Relaxed structures from a DFT study of SiCl4 adsorbed on Co/Si-terminated CoSi(100) precovered with 1.9 (Cp) per nm²

They can include metastable forms and reference structures, such as a clean host or a free molecule. Learned potentials proposed many of the starting structures, and made any amorphous part.

A slab (C15Cl4Co64H15Si65), relaxed in rev-vdW-DF2 with the first 64 atoms held:
163
Lattice="12.4992 0 0 0 12.4992 0 0 0 27.5" pbc="T T F"
Co 0 2.219 6
Co 6.25 2.219 6
Co 3.125 5.344 6
Co 9.374 5.344 6
Co 0 8.469 6
Co 6.25 8.469 6
Co 3.125 11.594 6
Co 9.374 11.594 6
Si 0.983 0 6.055
Si 7.232 0 6.055
Si 4.107 3.125 6.055
Si 10.357 3.125 6.055
Si 0.983 6.25 6.055
Si 7.232 6.25 6.055
Si 4.107 9.374 6.055
Si 10.357 9.374 6.055
Si 4.687 0.58 6.874
Si 10.937 0.58 6.874
Co 2.468 1.562 6.929
Co 8.718 1.562 6.929
Si 1.562 3.704 6.874
Si 7.812 3.704 6.874
Co 5.593 4.687 6.929
Co 11.842 4.687 6.929
Si 4.687 6.829 6.874
Si 10.937 6.829 6.874
Co 2.468 7.812 6.929
Co 8.718 7.812 6.929
Si 1.562 9.954 6.874
Si 7.812 9.954 6.874
Co 5.593 10.937 6.929
Co 11.842 10.937 6.929
Co 4.687 2.468 8.21
Co 10.937 2.468 8.21
Co 1.562 5.593 8.21
Co 7.812 5.593 8.21
Co 4.687 8.718 8.21
Co 10.937 8.718 8.21
Co 1.562 11.842 8.21
Co 7.812 11.842 8.21
Si 0.58 1.562 8.264
Si 6.829 1.562 8.264
Si 3.704 4.687 8.264
Si 9.954 4.687 8.264
Si 0.58 7.812 8.264
Si 6.829 7.812 8.264
Si 3.704 10.937 8.264
Si 9.954 10.937 8.264
Co 5.344 0 9.138
Co 11.594 0 9.138
Si 3.125 0.983 9.084
Si 9.374 0.983 9.084
Co 2.219 3.125 9.138
Co 8.469 3.125 9.138
Si 0 4.107 9.084
Si 6.25 4.107 9.084
Co 5.344 6.25 9.138
Co 11.594 6.25 9.138
Si 3.125 7.232 9.084
Si 9.374 7.232 9.084
Co 2.219 9.374 9.138
Co 8.469 9.374 9.138
Si 0 10.357 9.084
Si 6.25 10.357 9.084
Co 0.012 2.222 10.422
Co 6.26 2.211 10.417
Co 3.138 5.347 10.424
Co 9.388 5.345 10.418
Co 0.019 8.477 10.427
Co 6.266 8.479 10.421
Co 3.145 11.591 10.422
Co 9.399 11.599 10.42
Si 0.986 0 10.487
Si 7.237 0.008 10.488
Si 4.104 3.111 10.489
Si 10.356 3.114 10.493
Si 0.981 6.258 10.488
Si 7.235 6.25 10.49
Si 4.116 9.379 10.487
Si 10.362 9.367 10.491
Si 4.699 0.551 11.341
Si 10.954 0.555 11.348
Co 2.471 1.522 11.321
Co 8.725 1.534 11.32
Si 1.568 3.696 11.286
Si 7.806 3.7 11.279
Co 5.604 4.659 11.296
Co 11.844 4.676 11.338
Si 4.708 6.822 11.29
Si 10.953 6.8 11.343
Co 2.478 7.797 11.321
Co 8.729 7.776 11.317
Si 1.589 9.931 11.319
Si 7.831 9.954 11.281
Co 5.611 10.936 11.34
Co 11.856 10.931 11.338
Co 4.699 2.445 12.582
Co 10.948 2.443 12.592
Co 1.604 5.615 12.596
Co 7.859 5.621 12.602
Co 4.74 8.731 12.596
Co 10.956 8.691 12.588
Co 1.62 11.839 12.592
Co 7.881 11.878 12.593
Si 9.973 4.673 12.815
Si 3.723 10.909 12.819
Si 9.992 10.939 12.83
Si 0.586 1.511 12.863
Si 6.832 1.529 12.853
Si 3.744 4.652 12.854
Si 0.581 7.756 12.868
Si 6.866 7.8 12.854
Co 8.434 3.11 13.349
Co 8.477 9.352 13.347
Co 2.201 3.09 13.352
Si 0.1 4.003 13.447
Si 6.328 4.048 13.438
Co 5.349 6.189 13.392
Si 3.242 7.144 13.412
Si 0.091 10.244 13.431
Si 6.389 10.287 13.445
Co 2.229 9.262 13.492
Co 5.395 12.356 13.55
Si 3.163 0.95 13.578
Si 9.409 0.976 13.589
Co 11.634 6.098 13.562
Si 9.416 7.197 13.573
Co 11.662 12.34 13.565
C 10.667 5.936 15.448
C 10.697 12.171 15.436
C 4.466 12.251 15.45
C 9.597 0.685 15.576
C 3.358 0.753 15.576
H 10.538 4.866 15.612
C 9.522 6.896 15.569
H 10.521 11.11 15.616
H 4.31 11.193 15.645
C 11.927 0.345 15.669
C 5.689 0.437 15.658
C 11.861 6.664 15.7
H 0.332 6.216 15.907
H 8.549 6.547 15.931
Cl 2.307 9.48 15.926
H 0.367 12.342 15.898
H 6.636 12.444 15.874
H 2.407 0.446 16.027
H 8.642 0.374 16.011
C 5.378 1.804 16.037
C 4.021 1.98 16.041
C 11.622 1.705 16.083
C 10.267 1.889 16.086
C 11.486 8.006 16.105
C 10.122 8.127 16.089
H 3.499 2.919 16.231
H 12.371 2.458 16.331
H 6.12 2.571 16.259
H 9.743 2.819 16.313
H 9.553 9.032 16.309
H 12.189 8.793 16.37
Cl 5.488 8.668 16.669
Cl 3.092 6.363 16.904
Si 3.541 8.334 17.151
Cl 3.172 8.905 19.069

A slab (C15Cl4Co64H15Si65), relaxed in rev-vdW-DF2 with the first 64 atoms held:
163
Lattice="12.4992 0 0 0 12.4992 0 0 0 27.5" pbc="T T F"
Co 0 2.219 6
Co 6.25 2.219 6
Co 3.125 5.344 6
Co 9.374 5.344 6
Co 0 8.469 6
Co 6.25 8.469 6
Co 3.125 11.594 6
Co 9.374 11.594 6
Si 0.983 0 6.055
Si 7.232 0 6.055
Si 4.107 3.125 6.055
Si 10.357 3.125 6.055
Si 0.983 6.25 6.055
Si 7.232 6.25 6.055
Si 4.107 9.374 6.055
Si 10.357 9.374 6.055
Si 4.687 0.58 6.874
Si 10.937 0.58 6.874
Co 2.468 1.562 6.929
Co 8.718 1.562 6.929
Si 1.562 3.704 6.874
Si 7.812 3.704 6.874
Co 5.593 4.687 6.929
Co 11.842 4.687 6.929
Si 4.687 6.829 6.874
Si 10.937 6.829 6.874
Co 2.468 7.812 6.929
Co 8.718 7.812 6.929
Si 1.562 9.954 6.874
Si 7.812 9.954 6.874
Co 5.593 10.937 6.929
Co 11.842 10.937 6.929
Co 4.687 2.468 8.21
Co 10.937 2.468 8.21
Co 1.562 5.593 8.21
Co 7.812 5.593 8.21
Co 4.687 8.718 8.21
Co 10.937 8.718 8.21
Co 1.562 11.842 8.21
Co 7.812 11.842 8.21
Si 0.58 1.562 8.264
Si 6.829 1.562 8.264
Si 3.704 4.687 8.264
Si 9.954 4.687 8.264
Si 0.58 7.812 8.264
Si 6.829 7.812 8.264
Si 3.704 10.937 8.264
Si 9.954 10.937 8.264
Co 5.344 0 9.138
Co 11.594 0 9.138
Si 3.125 0.983 9.084
Si 9.374 0.983 9.084
Co 2.219 3.125 9.138
Co 8.469 3.125 9.138
Si 0 4.107 9.084
Si 6.25 4.107 9.084
Co 5.344 6.25 9.138
Co 11.594 6.25 9.138
Si 3.125 7.232 9.084
Si 9.374 7.232 9.084
Co 2.219 9.374 9.138
Co 8.469 9.374 9.138
Si 0 10.357 9.084
Si 6.25 10.357 9.084
Co 0.009 2.222 10.42
Co 6.263 2.224 10.422
Co 3.141 5.345 10.416
Co 9.392 5.34 10.425
Co 0.013 8.474 10.425
Co 6.263 8.475 10.422
Co 3.149 11.598 10.416
Co 9.393 11.595 10.42
Si 0.986 0.006 10.483
Si 7.232 0.004 10.484
Si 4.107 3.115 10.491
Si 10.357 3.117 10.502
Si 0.986 6.251 10.489
Si 7.231 6.251 10.487
Si 4.111 9.365 10.493
Si 10.362 9.379 10.485
Si 4.706 0.552 11.347
Si 10.946 0.559 11.334
Co 2.474 1.529 11.316
Co 8.726 1.519 11.323
Si 1.565 3.702 11.279
Si 7.824 3.689 11.287
Co 5.595 4.674 11.336
Co 11.849 4.686 11.33
Si 4.704 6.799 11.346
Si 10.95 6.824 11.322
Co 2.482 7.774 11.316
Co 8.729 7.786 11.293
Si 7.822 9.934 11.296
Si 1.58 9.95 11.276
Co 5.598 10.926 11.345
Co 11.859 10.938 11.327
Co 4.696 2.442 12.588
Co 10.949 2.44 12.608
Co 1.616 5.622 12.601
Co 7.864 5.61 12.593
Co 4.705 8.69 12.59
Co 10.976 8.748 12.598
Co 7.856 11.84 12.575
Co 1.633 11.87 12.586
Si 0.592 1.519 12.827
Si 3.724 4.675 12.828
Si 0.601 7.787 12.82
Si 3.739 10.925 12.837
Si 9.973 10.94 12.816
Si 6.834 1.512 12.859
Si 9.989 4.651 12.861
Si 6.84 7.768 12.87
Co 2.208 9.347 13.348
Co 2.188 3.102 13.351
Co 8.456 3.074 13.363
Si 0.087 4.029 13.43
Si 6.356 3.997 13.438
Si 9.443 7.207 13.425
Co 8.47 9.316 13.404
Si 0.122 10.289 13.43
Co 11.583 6.178 13.499
Si 6.358 10.252 13.46
Si 9.409 0.917 13.615
Si 3.159 0.956 13.572
Co 5.403 6.093 13.551
Si 3.172 7.202 13.588
Co 5.4 12.355 13.565
Co 11.637 12.382 13.551
C 11.11 0.608 15.434
C 4.466 5.933 15.443
C 4.445 12.218 15.455
C 9.602 0.59 15.581
C 3.3 0.68 15.57
H 11.686 1.518 15.602
H 4.31 4.87 15.62
C 3.351 6.927 15.584
C 5.638 0.459 15.675
C 5.686 6.628 15.664
H 4.322 11.153 15.65
C 11.589 11.787 15.659
H 6.611 0.023 15.889
H 6.645 6.152 15.867
Cl 12.011 6.446 15.877
H 2.337 0.335 15.965
H 2.393 6.602 16.006
C 10.441 10.96 16.031
H 0.112 11.558 15.962
C 9.304 11.711 16.01
H 9.133 1.405 16.147
C 5.266 1.808 16.061
C 3.902 1.923 16.063
C 5.36 7.983 16.072
C 4.001 8.145 16.084
H 10.497 9.894 16.248
H 8.301 11.329 16.2
H 5.976 2.602 16.296
H 3.33 2.829 16.273
H 6.096 8.752 16.308
H 3.463 9.067 16.308
Cl 9.627 4.202 16.586
Cl 9.057 7.438 17.093
Si 10.459 5.964 17.166
Cl 11.227 5.816 19.043

A slab (C15Cl4Co64H15Si65), relaxed in rev-vdW-DF2 with the first 64 atoms held:
163
Lattice="12.4992 0 0 0 12.4992 0 0 0 27.5" pbc="T T F"
Co 0 2.219 6
Co 6.25 2.219 6
Co 3.125 5.344 6
Co 9.374 5.344 6
Co 0 8.469 6
Co 6.25 8.469 6
Co 3.125 11.594 6
Co 9.374 11.594 6
Si 0.983 0 6.055
Si 7.232 0 6.055
Si 4.107 3.125 6.055
Si 10.357 3.125 6.055
Si 0.983 6.25 6.055
Si 7.232 6.25 6.055
Si 4.107 9.374 6.055
Si 10.357 9.374 6.055
Si 4.687 0.58 6.874
Si 10.937 0.58 6.874
Co 2.468 1.562 6.929
Co 8.718 1.562 6.929
Si 1.562 3.704 6.874
Si 7.812 3.704 6.874
Co 5.593 4.687 6.929
Co 11.842 4.687 6.929
Si 4.687 6.829 6.874
Si 10.937 6.829 6.874
Co 2.468 7.812 6.929
Co 8.718 7.812 6.929
Si 1.562 9.954 6.874
Si 7.812 9.954 6.874
Co 5.593 10.937 6.929
Co 11.842 10.937 6.929
Co 4.687 2.468 8.21
Co 10.937 2.468 8.21
Co 1.562 5.593 8.21
Co 7.812 5.593 8.21
Co 4.687 8.718 8.21
Co 10.937 8.718 8.21
Co 1.562 11.842 8.21
Co 7.812 11.842 8.21
Si 0.58 1.562 8.264
Si 6.829 1.562 8.264
Si 3.704 4.687 8.264
Si 9.954 4.687 8.264
Si 0.58 7.812 8.264
Si 6.829 7.812 8.264
Si 3.704 10.937 8.264
Si 9.954 10.937 8.264
Co 5.344 0 9.138
Co 11.594 0 9.138
Si 3.125 0.983 9.084
Si 9.374 0.983 9.084
Co 2.219 3.125 9.138
Co 8.469 3.125 9.138
Si 0 4.107 9.084
Si 6.25 4.107 9.084
Co 5.344 6.25 9.138
Co 11.594 6.25 9.138
Si 3.125 7.232 9.084
Si 9.374 7.232 9.084
Co 2.219 9.374 9.138
Co 8.469 9.374 9.138
Si 0 10.357 9.084
Si 6.25 10.357 9.084
Co 0.012 2.221 10.422
Co 6.262 2.221 10.42
Co 3.141 5.34 10.426
Co 9.39 5.345 10.414
Co 0.015 8.477 10.421
Co 6.262 8.475 10.426
Co 3.144 11.597 10.419
Co 9.398 11.597 10.419
Si 0.985 0.002 10.491
Si 7.235 0.008 10.488
Si 4.108 3.116 10.495
Si 10.357 3.114 10.492
Si 0.98 6.253 10.484
Si 7.236 6.252 10.489
Si 4.113 9.378 10.49
Si 10.361 9.367 10.493
Si 4.702 0.554 11.346
Si 10.954 0.55 11.349
Co 2.475 1.523 11.322
Co 8.725 1.53 11.319
Si 1.569 3.695 11.282
Si 7.819 3.703 11.275
Co 5.6 4.685 11.327
Co 11.844 4.676 11.335
Si 4.704 6.821 11.319
Si 10.953 6.8 11.344
Co 2.48 7.783 11.287
Co 8.729 7.773 11.316
Si 1.576 9.939 11.293
Si 7.829 9.95 11.278
Co 5.607 10.936 11.338
Co 11.859 10.927 11.345
Co 4.7 2.446 12.591
Co 10.948 2.442 12.588
Co 1.611 5.62 12.593
Co 7.869 5.621 12.6
Co 4.729 8.729 12.606
Co 10.955 8.691 12.586
Co 1.627 11.847 12.598
Co 7.882 11.871 12.593
Si 3.733 4.657 12.847
Si 9.979 4.678 12.831
Si 6.852 7.779 12.836
Si 3.734 10.925 12.834
Si 9.991 10.927 12.834
Si 0.584 1.511 12.856
Si 6.837 1.519 12.856
Si 0.589 7.771 12.868
Co 2.196 3.095 13.349
Co 8.444 3.106 13.344
Co 8.468 9.341 13.343
Si 0.099 4.004 13.44
Si 6.345 4.019 13.416
Si 3.19 7.196 13.416
Co 2.223 9.307 13.386
Si 6.382 10.276 13.434
Co 5.33 6.17 13.507
Si 0.118 10.243 13.457
Si 3.165 0.96 13.584
Si 9.413 0.97 13.586
Co 11.651 6.102 13.551
Si 9.426 7.198 13.586
Co 5.402 12.345 13.562
Co 11.659 12.336 13.563
C 10.726 5.95 15.449
C 4.427 12.193 15.444
C 10.688 12.177 15.439
C 3.354 0.736 15.577
C 9.599 0.701 15.577
H 10.585 4.886 15.633
C 9.595 6.928 15.585
H 4.221 11.138 15.624
H 10.504 11.118 15.615
C 5.674 0.335 15.668
C 11.925 0.339 15.67
C 11.935 6.665 15.667
Cl 5.549 6.035 15.938
H 0.404 6.206 15.868
H 0.361 12.326 15.893
H 6.601 12.309 15.896
H 8.638 0.404 16.012
H 2.394 0.456 16.026
H 8.635 6.591 15.992
C 5.407 1.709 16.061
C 11.634 1.703 16.078
C 4.059 1.934 16.058
C 10.281 1.902 16.079
C 11.587 8.016 16.071
C 10.225 8.155 16.083
H 6.177 2.446 16.291
H 12.391 2.449 16.323
H 9.767 2.838 16.301
H 3.57 2.89 16.253
H 12.311 8.795 16.309
H 9.673 9.069 16.309
Cl 3.215 8.297 16.829
Cl 6.437 9.154 16.793
Si 5.116 7.65 17.169
Cl 5.311 7.013 19.092

A slab (C15Cl4Co64H15Si65), relaxed in rev-vdW-DF2 with the first 64 atoms held:
163
Lattice="12.4992 0 0 0 12.4992 0 0 0 27.5" pbc="T T F"
Co 0 2.219 6
Co 6.25 2.219 6
Co 3.125 5.344 6
Co 9.374 5.344 6
Co 0 8.469 6
Co 6.25 8.469 6
Co 3.125 11.594 6
Co 9.374 11.594 6
Si 0.983 0 6.055
Si 7.232 0 6.055
Si 4.107 3.125 6.055
Si 10.357 3.125 6.055
Si 0.983 6.25 6.055
Si 7.232 6.25 6.055
Si 4.107 9.374 6.055
Si 10.357 9.374 6.055
Si 4.687 0.58 6.874
Si 10.937 0.58 6.874
Co 2.468 1.562 6.929
Co 8.718 1.562 6.929
Si 1.562 3.704 6.874
Si 7.812 3.704 6.874
Co 5.593 4.687 6.929
Co 11.842 4.687 6.929
Si 4.687 6.829 6.874
Si 10.937 6.829 6.874
Co 2.468 7.812 6.929
Co 8.718 7.812 6.929
Si 1.562 9.954 6.874
Si 7.812 9.954 6.874
Co 5.593 10.937 6.929
Co 11.842 10.937 6.929
Co 4.687 2.468 8.21
Co 10.937 2.468 8.21
Co 1.562 5.593 8.21
Co 7.812 5.593 8.21
Co 4.687 8.718 8.21
Co 10.937 8.718 8.21
Co 1.562 11.842 8.21
Co 7.812 11.842 8.21
Si 0.58 1.562 8.264
Si 6.829 1.562 8.264
Si 3.704 4.687 8.264
Si 9.954 4.687 8.264
Si 0.58 7.812 8.264
Si 6.829 7.812 8.264
Si 3.704 10.937 8.264
Si 9.954 10.937 8.264
Co 5.344 0 9.138
Co 11.594 0 9.138
Si 3.125 0.983 9.084
Si 9.374 0.983 9.084
Co 2.219 3.125 9.138
Co 8.469 3.125 9.138
Si 0 4.107 9.084
Si 6.25 4.107 9.084
Co 5.344 6.25 9.138
Co 11.594 6.25 9.138
Si 3.125 7.232 9.084
Si 9.374 7.232 9.084
Co 2.219 9.374 9.138
Co 8.469 9.374 9.138
Si 0 10.357 9.084
Si 6.25 10.357 9.084
Co 0.012 2.222 10.425
Co 6.265 2.221 10.424
Co 3.147 5.362 10.423
Co 9.396 5.357 10.428
Co 0.024 8.47 10.422
Co 6.263 8.469 10.421
Co 3.138 11.585 10.417
Co 9.381 11.584 10.42
Si 4.114 3.125 10.483
Si 10.362 3.124 10.488
Si 0.997 6.264 10.486
Si 7.236 6.258 10.48
Si 4.104 9.363 10.504
Si 10.359 9.377 10.484
Si 0.979 12.489 10.485
Si 7.226 12.483 10.493
Si 4.686 0.572 11.287
Si 10.933 0.576 11.284
Co 2.477 1.537 11.299
Co 8.726 1.532 11.302
Si 1.585 3.694 11.288
Si 7.834 3.688 11.292
Co 5.614 4.676 11.32
Co 11.861 4.677 11.32
Si 4.706 6.806 11.344
Si 10.973 6.816 11.314
Co 8.724 7.811 11.337
Si 1.576 9.929 11.337
Si 7.814 9.923 11.343
Co 5.591 10.895 11.33
Co 11.839 10.905 11.322
Co 2.48 7.803 11.373
Co 4.732 2.5 12.597
Co 10.979 2.5 12.609
Co 1.615 5.601 12.582
Co 7.867 5.601 12.585
Co 4.713 8.685 12.613
Co 10.99 8.717 12.589
Co 1.572 11.835 12.574
Co 7.811 11.813 12.59
Si 3.727 4.695 12.787
Si 9.981 4.657 12.809
Si 0.6 7.785 12.836
Si 6.826 7.781 12.832
Si 9.946 10.89 12.845
Si 0.618 1.534 12.86
Si 6.863 1.523 12.858
Si 3.708 10.892 12.853
Si 3.201 0.928 13.438
Si 9.445 0.914 13.44
Co 2.236 3.073 13.402
Co 8.47 3.06 13.415
Si 0.131 4.028 13.417
Si 6.369 4.018 13.431
Si 9.472 7.147 13.418
Co 5.304 12.472 13.361
Co 11.553 12.48 13.354
Co 11.597 6.14 13.5
Co 2.24 9.282 13.53
Co 5.4 6.102 13.553
Co 8.516 9.217 13.557
Si 0.034 10.332 13.55
Si 6.263 10.311 13.588
Si 3.191 7.144 13.673
C 1.29 9.209 15.435
C 4.866 6.613 15.475
C 7.59 9.095 15.453
C 5.302 5.261 15.62
C 3.363 6.631 15.611
H 1.131 8.154 15.646
C 2.508 9.917 15.628
C 6.495 10.115 15.586
C 0.173 10.199 15.56
H 7.43 8.036 15.659
C 8.824 9.766 15.653
H 5.461 7.478 15.759
H 3.469 9.455 15.848
C 4.123 4.451 15.931
C 3.012 5.244 15.945
Cl 11.655 6.302 15.95
H 9.763 9.26 15.872
H 6.306 4.997 15.956
H 11.721 9.884 16.001
C 8.533 11.137 16.037
C 2.177 11.28 16.001
C 7.18 11.332 16.048
C 0.818 11.437 16.011
H 4.143 3.373 16.097
H 1.992 4.9 16.113
H 5.549 9.827 16.059
H 2.911 12.056 16.216
H 6.673 12.278 16.24
H 0.281 12.367 16.203
Cl 9.075 4.186 16.343
H 2.933 7.408 16.256
H 9.288 11.893 16.254
Cl 12.183 3.103 16.818
Si 10.924 4.686 17.039
Cl 10.83 5.26 18.989

A slab (C15Cl4Co64H15Si65), relaxed in rev-vdW-DF2 with the first 64 atoms held:
163
Lattice="12.4992 0 0 0 12.4992 0 0 0 27.5" pbc="T T F"
Co 0 2.219 6
Co 6.25 2.219 6
Co 3.125 5.344 6
Co 9.374 5.344 6
Co 0 8.469 6
Co 6.25 8.469 6
Co 3.125 11.594 6
Co 9.374 11.594 6
Si 0.983 0 6.055
Si 7.232 0 6.055
Si 4.107 3.125 6.055
Si 10.357 3.125 6.055
Si 0.983 6.25 6.055
Si 7.232 6.25 6.055
Si 4.107 9.374 6.055
Si 10.357 9.374 6.055
Si 4.687 0.58 6.874
Si 10.937 0.58 6.874
Co 2.468 1.562 6.929
Co 8.718 1.562 6.929
Si 1.562 3.704 6.874
Si 7.812 3.704 6.874
Co 5.593 4.687 6.929
Co 11.842 4.687 6.929
Si 4.687 6.829 6.874
Si 10.937 6.829 6.874
Co 2.468 7.812 6.929
Co 8.718 7.812 6.929
Si 1.562 9.954 6.874
Si 7.812 9.954 6.874
Co 5.593 10.937 6.929
Co 11.842 10.937 6.929
Co 4.687 2.468 8.21
Co 10.937 2.468 8.21
Co 1.562 5.593 8.21
Co 7.812 5.593 8.21
Co 4.687 8.718 8.21
Co 10.937 8.718 8.21
Co 1.562 11.842 8.21
Co 7.812 11.842 8.21
Si 0.58 1.562 8.264
Si 6.829 1.562 8.264
Si 3.704 4.687 8.264
Si 9.954 4.687 8.264
Si 0.58 7.812 8.264
Si 6.829 7.812 8.264
Si 3.704 10.937 8.264
Si 9.954 10.937 8.264
Co 5.344 0 9.138
Co 11.594 0 9.138
Si 3.125 0.983 9.084
Si 9.374 0.983 9.084
Co 2.219 3.125 9.138
Co 8.469 3.125 9.138
Si 0 4.107 9.084
Si 6.25 4.107 9.084
Co 5.344 6.25 9.138
Co 11.594 6.25 9.138
Si 3.125 7.232 9.084
Si 9.374 7.232 9.084
Co 2.219 9.374 9.138
Co 8.469 9.374 9.138
Si 0 10.357 9.084
Si 6.25 10.357 9.084
Co 0.011 2.222 10.421
Co 6.26 2.214 10.418
Co 3.137 5.34 10.421
Co 9.386 5.347 10.418
Co 0.016 8.477 10.421
Co 6.262 8.478 10.425
Co 3.144 11.596 10.419
Co 9.4 11.6 10.42
Si 0.984 0.001 10.491
Si 7.237 0.01 10.487
Si 4.106 3.112 10.492
Si 10.355 3.115 10.492
Si 0.981 6.254 10.487
Si 7.232 6.251 10.495
Si 4.112 9.377 10.494
Si 10.363 9.368 10.492
Si 4.702 0.554 11.344
Co 2.473 1.522 11.321
Co 8.723 1.536 11.32
Si 1.569 3.696 11.282
Si 7.806 3.704 11.282
Co 5.604 4.663 11.302
Co 11.843 4.675 11.333
Si 4.693 6.82 11.304
Si 10.953 6.8 11.344
Co 2.485 7.778 11.301
Co 8.729 7.776 11.319
Si 1.579 9.934 11.296
Si 7.831 9.954 11.279
Co 5.61 10.937 11.336
Co 11.86 10.927 11.345
Si 10.955 0.553 11.351
Co 4.7 2.449 12.589
Co 10.947 2.445 12.59
Co 1.612 5.618 12.592
Co 7.863 5.627 12.611
Co 4.735 8.735 12.608
Co 10.959 8.692 12.585
Co 1.625 11.845 12.595
Co 7.884 11.878 12.592
Si 9.976 4.678 12.821
Si 6.865 7.798 12.849
Si 3.733 10.925 12.827
Si 9.996 10.935 12.832
Si 0.585 1.513 12.858
Si 6.833 1.53 12.857
Si 3.74 4.665 12.857
Si 0.593 7.766 12.87
Co 2.202 3.094 13.347
Co 8.48 9.351 13.343
Co 8.434 3.114 13.35
Si 0.102 4.003 13.438
Si 6.328 4.056 13.445
Co 5.339 6.196 13.408
Co 2.227 9.302 13.389
Si 6.392 10.286 13.438
Co 11.65 6.098 13.549
Si 3.221 7.189 13.462
Si 0.12 10.244 13.459
Si 3.162 0.958 13.582
Si 9.408 0.979 13.585
Si 9.428 7.203 13.586
Co 5.4 12.347 13.556
Co 11.661 12.339 13.565
C 10.714 5.946 15.445
C 4.422 12.184 15.436
C 10.679 12.179 15.438
C 3.338 0.714 15.572
C 9.588 0.701 15.572
H 10.565 4.881 15.623
C 9.59 6.931 15.58
H 4.228 11.125 15.609
H 10.495 11.119 15.612
C 5.661 0.34 15.666
C 11.913 0.343 15.675
C 11.928 6.65 15.669
H 0.393 6.185 15.871
H 0.349 12.331 15.902
H 6.594 12.324 15.887
H 2.378 0.42 16.011
H 8.624 0.402 15.998
H 8.624 6.606 15.983
C 5.378 1.707 16.066
C 11.618 1.706 16.083
C 4.027 1.916 16.063
C 10.265 1.902 16.08
C 11.59 8.004 16.069
C 10.229 8.155 16.075
H 6.139 2.452 16.301
H 12.372 2.452 16.335
H 9.747 2.836 16.305
H 3.527 2.865 16.265
H 12.322 8.775 16.31
H 9.683 9.072 16.297
Cl 5.771 8.556 16.531
Cl 7.919 10.685 17.934
Si 6.285 9.503 18.262
Cl 4.737 10.666 18.886
Cl 6.74 8.122 19.685
